We ran r²SCAN on ordered Mg0.5Zn0.5Se2C2N2 (space group R3) and found that its net magnetic moment is 0.00 μB/atom.
When AgTeTl (space group Pnma) is calculated with r2SCAN+rVV10, the net magnetic moment is 0.00 μB/atom.
When BeIr2Ru (space group P4/mmm) is calculated with r²SCAN, the net magnetic moment is 0.00 μB/atom.
When F6HfK2 (space group C2/c) is calculated with r²SCAN, the net magnetic moment is 0.00 μB/atom.
When AlGeNaO4 (space group I-4) is calculated with r²SCAN, the net magnetic moment is 0.00 μB/atom.
When C3ClSY3 (space group C2/m) is calculated with r2SCAN+rVV10, the net magnetic moment is 0.00 μB/atom.
We ran r²SCAN on La3Ru (space group Pnma) and found that its net magnetic moment is 0.00 μB/atom.
We ran r2SCAN+rVV10 on ordered PbI0.5BrCl0.5 (space group Pmn2_1) and found that its net magnetic moment is 0.00 μB/atom.
When H2PRbS4 (space group Fdd2) is calculated with r2SCAN+rVV10, the net magnetic moment is 0.00 μB/atom.
We ran r2SCAN+rVV10 on AsK3Se3 (space group P2_13) and found that its net magnetic moment is 0.00 μB/atom.
When CGaMgSc2 (space group P4/mmm) is calculated with r²SCAN, the net magnetic moment is 0.00 μB/atom.
We ran r2SCAN+rVV10 on Cs2KSbCl6 (space group Fm-3m) and found that its net magnetic moment is 0.00 μB/atom.